Compound	Space group	System	Theory	Result
HfTiPd2W2 intermetallic	Imm2	-	r2SCAN	formation energy per atom -0.05 eV atom⁻¹
2H-Si	-	(0001) in-plane biaxial strain of -1.5%	LDA	lowest ω_opt(Γ) (< 0 if imaginary) 94.49 cm-1
cesium lanthanum scandium sulfide (Cs3La2ScS6)	Cm	-	PBEsol	mean clamped-ion dielectric constant 5.337; zero-frequency electronic refractive index (directional average) 2.310
Ir7Al intermetallic	Fm-3m	-	PBEsol	density of electronic states g(E) within roughly 0.2 eV on either side of the Fermi level 0.769 states/eV per atom; VRH shear modulus G 208.1 GPa; E_Hill 521.3 GPa; c11 553.0 GPa; c12 249.6 GPa; c44 257.3 GPa